* Li4Co3Mn(PO4)4 in #6: r2SCAN+U ΔEf -2.34 eV per atom
* KScGeS4 in #11: r2SCAN+rVV10 ⟨q_Bader⟩(K) 0.85 e, ⟨q_Bader⟩(Sc) 1.89 e, ⟨q_Bader⟩(Ge) 1.42 e, ⟨q_Bader⟩(S) -1.04 e
* Ni2NbBO6 in Pnma: r2SCAN+U DOS effective mass md* of the conduction band 12 m0, effective density of states for electrons at T = 300 K 1.1e+21 cm⁻³, energy separation to the next conduction band of the same spin 0.00 eV, hole effective mass mp* 4.6 m0, density of states effective mass of holes 6.0 m0, Nv at 300 K 3.7e+20 cm⁻³
* Cs2Ho2PuSe6 in #12: r2SCAN+rVV10 number of electrons in occupied 5p states per Cs atom 6.0, cesium 5p band centre (filled states only, valence band top at zero) -8.21 eV, number of electrons in occupied 5d states per Ho atom 1.8, number of electrons in occupied 6d states per Pu atom 2.4, number of electrons in occupied 5f states per Pu atom 5.1, plutonium 5f band centre (filled states only, valence band top at zero) -1.25 eV
* K5NaP2 in #194: r2SCAN + spin-orbit coupling hole-band spin splitting 0.00 meV, linear-in-k valence-band spin-splitting parameter 0.00 eV Å, spin-orbit-induced spin splitting in the conduction band 0.00 meV, CB spin-splitting coefficient α 0.00 eV Å
* Rb2Pt3CmS6 in #69: r2SCAN+rVV10 centroid of the occupied Cm 5f PDOS (EF = 0) -2.27 eV, number of electrons in occupied 3p states per S atom 4.6, S 3p-band center vs. EF (occupied states) -2.92 eV
* V2Mn3Si in #65: r2SCAN ⟨q_Bader⟩(V) 0.65 e, ⟨q_Bader⟩(Mn) -0.14 e, ⟨q_Bader⟩(Si) -0.86 e
* La2SiBC in #11: r2SCAN L* 68, CIELAB a* (+ red, − green) 2, CIELAB b* 3, chroma (C*ab) 4
* Cs3HoTm2Se6 in #12: HSE06 (remark: 4f levels left out) theoretical band-gap energy 2.57 eV
* Pd6PtZn in #225: r2SCAN main component Vzz of the EFG tensor at Pd -0.97 ×10²¹ V/m², ηQ(Pd) 0.89, Pd quadrupolar coupling magnitude 15.5 MHz, Pd NQR frequency ν_NQR (highest line) 4.19 MHz, main component Vzz of the EFG tensor at Pt 0.00 ×10²¹ V/m², main component Vzz of the EFG tensor at Zn 0.00 ×10²¹ V/m²
* La4P3O4 in #38: r2SCAN La 5d partial density of states at the Fermi level per eV per La atom 0.034, La 4f partial density of states at the Fermi level per eV per La atom 0.010, P 3p partial density of states at the Fermi level per eV per P atom 0.17, O 2p partial density of states at the Fermi level per eV per O atom 0.006
* CuPt3O6 in #65: r2SCAN+U m(Cu) 0.62 Bohr magnetons